With r²SCAN+rVV10, we obtain for tetragonal BAsSe4 (No. 82) a Bader volume averaged over B sites of 6.6 Å³, a Bader volume averaged over As sites of 18.0 Å³ and a Bader volume averaged over Se sites of 29.6 Å³.
Calculations on monoclinic Ga5In4Ag (No. 5) with r2SCAN meta-GGA yield a Bader volume averaged over Ag sites of 20.1 Å³, a Bader volume averaged over In sites of 23.7 Å³ and a Bader volume averaged over Ga sites of 20.1 Å³.
With r2SCAN meta-GGA, we obtain for monoclinic GaLa2Ge (No. 11) a Bader volume averaged over La sites of 26.4 Å³, a Bader volume averaged over Ga sites of 27.5 Å³ and a Bader volume averaged over Ge sites of 30.0 Å³.
Calculations on monoclinic ordered Ba0.5Sr1.5NH (No. 8) with r2SCAN meta-GGA yield a Bader volume averaged over Ba sites of 28.3 Å³, a Bader volume averaged over Sr sites of 20.3 Å³, a Bader volume averaged over N sites of 21.3 Å³ and a Bader volume averaged over H sites of 17.1 Å³.
With r2SCAN meta-GGA, we obtain for monoclinic MnNb2Ti3 (No. 11) a Bader volume averaged over Ti sites of 13.2 Å³, a Bader volume averaged over Nb sites of 20.4 Å³ and a Bader volume averaged over Mn sites of 20.6 Å³.
Calculations on monoclinic TiU2K2Se6 (No. 12) with r²SCAN+rVV10 yield a Bader volume averaged over K sites of 22.1 Å³, a Bader volume averaged over U sites of 21.2 Å³, a Bader volume averaged over Ti sites of 11.6 Å³ and a Bader volume averaged over Se sites of 37.2 Å³.
Calculations on monoclinic C18H14Cl2CoN4 (No. 7) with r²SCAN+rVV10 yield a Bader volume averaged over Co sites of 11.9 Å³, a Bader volume averaged over C sites of 11.2 Å³, a Bader volume averaged over N sites of 11.2 Å³, a Bader volume averaged over H sites of 6.4 Å³ and a Bader volume averaged over Cl sites of 35.1 Å³.
Calculations on monoclinic ScY2LaTe4 (No. 10) with r²SCAN+rVV10 yield a Bader volume averaged over La sites of 23.5 Å³, a Bader volume averaged over Y sites of 17.4 Å³, a Bader volume averaged over Sc sites of 13.8 Å³ and a Bader volume averaged over Te sites of 40.6 Å³.
Calculations on orthorhombic CdTl2KBr5 (No. 36) with r²SCAN+rVV10 yield a Bader volume averaged over K sites of 21.6 Å³, a Bader volume averaged over Tl sites of 32.8 Å³, a Bader volume averaged over Cd sites of 17.5 Å³ and a Bader volume averaged over Br sites of 38.1 Å³.
With r²SCAN+rVV10, we obtain for triclinic C12H42Cl14N6Pb (No. 2) a Bader volume averaged over N sites of 12.4 Å³, a Bader volume averaged over H sites of 4.6 Å³, a Bader volume averaged over Pb sites of 23.5 Å³, a Bader volume averaged over C sites of 8.3 Å³ and a Bader volume averaged over Cl sites of 31.7 Å³.
Calculations on trigonal AlNi6Zr2 (No. 164) with r2SCAN meta-GGA yield a Bader volume averaged over Zr sites of 13.4 Å³, a Bader volume averaged over Ni sites of 14.4 Å³ and a Bader volume averaged over Al sites of 6.3 Å³.
Calculations on AcMoO3 (Imma) with r²SCAN+U yield a Bader volume averaged over Ac sites of 20.9 Å³, a Bader volume averaged over Mo sites of 11.8 Å³ and a Bader volume averaged over O sites of 12.5 Å³.
Calculations on Ba2CaAg3Sn4 (P-4m2) with r2SCAN meta-GGA yield a Bader volume averaged over Ba sites of 29.0 Å³, a Bader volume averaged over Ca sites of 15.2 Å³, a Bader volume averaged over Ag sites of 27.0 Å³ and a Bader volume averaged over Sn sites of 33.8 Å³.
With r2SCAN meta-GGA, we obtain for HoP5 (P21/m) a Bader volume averaged over Ho sites of 16.5 Å³ and a Bader volume averaged over P sites of 20.9 Å³.
Calculations on NiGaAm3S7 (P63) with r2SCAN meta-GGA yield a Bader volume averaged over Ni sites of 10.4 Å³, a Bader volume averaged over Ga sites of 11.7 Å³, a Bader volume averaged over Am sites of 19.9 Å³ and a Bader volume averaged over S sites of 25.1 Å³.
With r2SCAN meta-GGA, we obtain for triclinic SnIrMg4 (No. 2) a Bader volume averaged over Mg sites of 8.3 Å³, a Bader volume averaged over Ir sites of 41.2 Å³ and a Bader volume averaged over Sn sites of 57.2 Å³.